DFT results

Crystal & Space group & System & Method & Remark & Result \\
\hline
GdSnN & P4/nmm & at 0.5 GPa & hybrid DFT (HSE06) & - & calculated E_g 0.00 eV \\
Ag2CdVS2Te2 & Fmm2 & - & hybrid DFT (HSE06) & - & ΔH_f -0.46 eV atom⁻¹ \\
HfNb3CN3 & Amm2 & - & SevenNet-l3i5 (machine-learned potential) & - & minimum optical phonon frequency ω_min at the Γ point (imaginary modes negative) 101.7 1/cm \\
MgBeZn2O4 & P3m1 & - & SevenNet-0 (machine-learned potential) & - & minimum optical phonon frequency ω_min at the Γ point (imaginary modes negative) 72.83 1/cm \\
FePdPt2 & P4/mmm & - & PET-OMat-S (machine-learned potential) & - & VRH shear modulus G 74.67 GPa; Young's modulus E in the Hill approximation 197.2 GPa; second-order elastic constant C11 243.5 GPa; second-order elastic constant C12 156.8 GPa; second-order elastic constant C13 149.7 GPa; second-order elastic constant C33 251.6 GPa \\
MgCd3SeS3 & R3m & - & DFT-LDA & - & orientationally averaged effective hole mass (harmonic average) 0.352 m0; highest zone-center phonon frequency of the computed cell 339.1 1/cm; MgCd3S4–MgCd3Se4 mixing energy (P-43m endmembers as reference) 4.510 meV atom⁻¹ \\
Cs2BaSn2Te4 & C2/m & - & hybrid DFT (HSE06) & without LO-TO splitting & highest Γ-point phonon frequency 162 1/cm \\
BaAgO2 & C2/m & on the lattice of SrAgO2 & hybrid DFT (HSE06) & - & calculated E_g 1.98 eV \\
Hf2WAl3 & R-3m & -1.5% axial strain in the [0001] direction & DFT (r2SCAN) & without LO-TO splitting & highest Γ-point phonon frequency 491 1/cm \\
gallium(III) phosphide & I4mm & - & hybrid DFT (HSE06) & - & electronic density of states near the Fermi level (within about 0.2 eV) 0.290 states/eV per atom; average Fermi velocity 9.663 10⁵ m/s \\
ordered Ba2GeSe0.5S3.5 & P1 & - & DFT (r2SCAN) & - & minimum optical phonon frequency ω_min at the Γ point (imaginary modes negative) 39.90 1/cm; average electronic part of the relative permittivity 4.686; orientationally averaged refractive index in the long-wavelength limit 2.165 \\
LaAu2ZnAl2 & P-3m1 & - & DFT (PBEsol) & - & V/N 19.7 A^3/atom \\